Simulation summary

- a-InGaZnO₄ obtained at a quenching rate of 3 K ps⁻¹, O atom (bonded to 1 In, 1 Ga and 1 Zn; 2.48 Å from the defect) at interstitial H (charge -1; as H on metal; nearest metals Ga at 1.6 Å, Zn at 1.8 Å, Zn at 2.5 Å, Ga at 2.6 Å and Zn at 2.7 Å): LAK on r2SCAN geometries (remark: such values missed their lab check; a learned potential made the glass; usually not the lowest form at this charge) ¹⁷O quadrupolar coupling constant C_Q 2.81 MHz
- H-passivated Si(001)-2×1, reaction SiH3CH3(g) + H* → SiH2CH3* + H2(g) (exchange with a surface group; the two bonds swap partners) at a surface Si atom, 2.36 nm² supercell: transition-state theory on HSE06-D3(BJ)//r2SCAN+rVV10 (remark: not checked against measurements) log10(k/s⁻¹) from the adsorbed state at 800 °C 1.5
- OH-terminated α-cristobalite SiO₂(101) with 4.9 single Si-OH groups per nm², band of the bend of OH bonded to Si (2 modes per cell) at the reacting site before the step O-HfCl3* + H2O → O-HfCl2(OH)* + HCl (earlier: HfCl4 binds at O-H and loses Cl as HCl), cell area 1.6 nm²: rev-vdW-DF2 (remark: not checked against measurements; less sure, as it couples to atoms that were held) per-cell infrared absorption intensity for light polarized normal to the surface 74 km/mol
- argutite (GeO₂), Li at an interstitial site, using elemental reference phases for the atomic chemical potentials: rev-vdW-DF2 with HSE06 band edges (remark: a lower state may be missing; not checked against measurements) E_form (E_F at midgap) -1.78 eV, ground-state defect charge for E_F − E_V = E_g/2 1 e
- Cu₂O(100) surface bearing 5.6 bridging OH groups per nm², representing the native oxide of copper, inhibitor layer of 3-hexyne (bound by hexyne + H* → C6H11*), 1.43 nm² supercell: r2SCAN+rVV10 (remark: this method missed its lab check on layers' densities and losses; this layer may not form) maximum coverage before sites run out or added molecules gain over 0.5 eV less than the first 2.8 molecules per nm²
- surface-bound NH₂ on the (111) facet of molybdenum, surface cell area 1.2 nm²: rev-vdW-DF2 average formation energy per adsorbed species at 13.3 per square nanometre, relative to NH₃ and H₂ in the gas phase -0.72 eV, average formation energy per adsorbed species at 17.5 per square nanometre, relative to NH₃ and H₂ in the gas phase -0.40 eV
- the gas-phase ion-pair formation e⁻ + GaF3(PMe3) → GaF2(PMe3)⁺ + F⁻ + e⁻: ωB97M-V//ωB97X-D3(BJ) (remark: not checked against measurements) thermochemical threshold at 0 K 8.44 eV
- an isolated pair of neutral C and Au atoms, lowest electronic state found, head-on collision, by centre-of-mass energy: scalar-relativistic ωB97M-V (remark: not checked against measurements) minimum internuclear distance at a collision energy of 1 eV 1.450 Å, minimum internuclear distance at a collision energy of 3 eV 1.385 Å, minimum internuclear distance at a collision energy of 10 eV 1.251 Å, minimum internuclear distance at a collision energy of 30 eV 1.075 Å, minimum internuclear distance at a collision energy of 100 eV 0.856 Å, minimum internuclear distance at a collision energy of 300 eV 0.659 Å
- bare (0001)-oriented ruthenium surface, surface Ru atom (bonded to 9 Ru, and to 2 C of the adsorbate; level with the adsorbate-free surface's top heavy atom; one of 2 alike) beside intact adsorbed MgCp2, surface coverage 0.99 nm⁻²: RPBE ΔSCF on r2SCAN+rVV10 geometries (remark: its lab check passed, but had no case like this; partly dissociated, with a bond stretched by over 18%) E_B(Ru 3d5/2) (E_F = 0, calibrated to one experimental line) 279.74 eV, E_B(Ru 3d5/2) − E_B(substrate Ru 3d5/2) -0.25 eV
- extra Mg atom in organosilicate glass (SiCOH) with one methyl group to three Si, in charge state +1, E_F = (E_VBM + E_CBM)/2, averaged over the most favourable site per cell: r2SCAN+rVV10 on r2SCAN geometries (remark: not checked against measurements; the glass is a bond-switching model) dissolution energy relative to bulk Mg 0.68 eV, insertion energy relative to an isolated Mg atom -1.13 eV
- monoclinic HfO₂, defect pair of substitutional F on the O site and substitutional C on the O site, charge +2, spin 1/2, on the O site with 3 Hf at a mean 2.08 Å and the O site with 3 Hf at a mean 2.08 Å, about C1 symmetry, nucleus: O with 3 Hf at 2.05 to 2.13 Å, 2.77 Å from the atom with the most spin: HSE06 smallest-magnitude principal value of the ¹⁷O hyperfine tensor -2.61 MHz, intermediate-magnitude principal value of the ¹⁷O hyperfine tensor -3.00 MHz, ¹⁷O A-tensor eigenvalue of largest magnitude -13.2 MHz, core-polarization contribution to the ¹⁷O isotropic hyperfine coupling constant 2.68 MHz
- organosilicate glass (SiCOH) with CH3/Si = 2/3 (Si₂₇C₁₈O₄₅H₅₄ model), reaction Si-CH3 + H2 → Si-H + CH4 of one molecule with one Si-CH3 bond, for one representative 1.84 Å Si–C bond, attacked Si coordinated by 3 O and 1 C, leaving C by 3 H and 1 Si, at 110°, 110° and 111° to the breaking bond: rev-vdW-DF2 on r2SCAN+rVV10 geometries (remark: the same calculation in r2SCAN+rVV10 missed its lab check on reaction energies; the glass is a bond-switching model) ΔE_r (free gas + empty glass → reacted glass + free gaseous byproduct, < 0 if favorable) 0.02 eV